Simulation summary

At the DFT (PBEsol) level, CeIr3B [Pm-3m, #221] (-0.8% biaxial strain in the (001) plane) shows a computed energy band gap of 0.0 eV.